Calculated properties

r2SCAN meta-GGA predicts that a crystalline Mo3AlC4 gate on ZrO2, with 7 interfacial O atoms per nm² (remark: a learned potential made the glass) has a work function of the parted electrode of 5.398 eV.